According to DFT (LDA), Pt8Li (space group I4/mmm, #139) has a volume per atom of 14.4 Å3/atom.

At the DFT-PBEsol level, Mn2SiGe (space group P2_1, #4) shows a volume per atom of 11.8 Å3/atom.